When LiBiO2 (space group Ibam) is calculated with r2SCAN+D4, the ΔE_f is -1.63 eV atom⁻¹.